Calculated properties

According to DFT-LDA, cubic LiTaRhTl in F-43m, cubic has an electron effective mass m* of 3.92 m_0.

At the DFT (PBEsol) level, trigonal HgBe3S3Te in P3m1, trigonal shows an electron effective mass m* of 0.24 m_0.

According to rVV10, C2H6Zn in P21/c (at 3 GPa) has an electron effective mass m* of 1.23 m_0.

At the PBEsol+D3 level, orthorhombic O in Cmme, orthorhombic shows an electron effective mass m* of 0.82 m_0.

According to optB88-vdW, monoclinic benzene (C6H6) ((001) biaxial strain, ε = -1.5%) has an electron effective mass m* of 1.59 m_0.

According to DFT (PBEsol), 33R-SiC ((10-10) biaxial strain, ε = -1.2%) has an electron effective mass m* of 0.48 m_0. In experiments on unstrained SiC (phase not stated), the electron mass is 0.6 m_e.

At the r2SCAN meta-GGA level, trigonal ordered Ga0.5Al0.5As in P3m1, trigonal (lattice fixed to that of GaAlP2) shows an electron effective mass m* of 0.28 m_0.

According to r2SCAN meta-GGA, orthorhombic Bi2TeO6 in Aea2, orthorhombic ((001) biaxial strain, ε = -0.75%) has an electron effective mass m* of 0.49 m_0.

According to r2SCAN meta-GGA, thoreaulite (Ta2SnO6) (under 5 GPa) (remark: doubtful) has an electron effective mass m* of 1.53 m_0.

At the DFT (PBEsol) level, rhombohedral InSbF6 in R-3, rhombohedral (lattice fixed to that of InAsF6) (remark: doubtful: two programs disagree under PBEsol) shows an electron effective mass m* of 0.88 m_0.

At the DFT (PBEsol) level, hexagonal ScF3 in P63/mmc, hexagonal shows an electron effective mass m* of 3.18 m_0.

According to r2SCAN+rVV10, orthorhombic ZnS in Cmcm, orthorhombic has an electron effective mass m* of 0.50 m_0. In experiments on ZnS (phase not stated), the electron mass is 0.28 m_e (at Γ).

According to r2SCAN meta-GGA, orthorhombic In3Al4As6Sb in Imm2, orthorhombic has an electron effective mass m* of 0.08 m_0.

According to r2SCAN meta-GGA, alpha-USrO4 (remark: doubtful: two programs disagree under PBEsol) has an electron effective mass m* of 3.42 m_0.

At the r2SCAN meta-GGA level, monoclinic ordered Ga0.6Al0.4As0.8Sb0.2 in Cm, monoclinic (lattice fixed to that of Ga3Al2P4Sb) shows an electron effective mass m* of 0.33 m_0.

According to DFT (PBEsol), orthorhombic ordered In0.2Ga0.8P0.4As0.6 in Imm2, orthorhombic (-1% [010] uniaxial strain) has an electron effective mass m* of 0.05 m_0.